Computed values

LaAl2Pb2 [P-3m1, No. 164] by SevenNet-0 (machine-learned potential) (remark: without LO-TO splitting) → highest zone-center phonon 223 cm⁻¹
Mo4Se7S [R3m, No. 160], 2D slab, 2 layers thick by LDA (remark: doubtful) → electron affinity 4.29 eV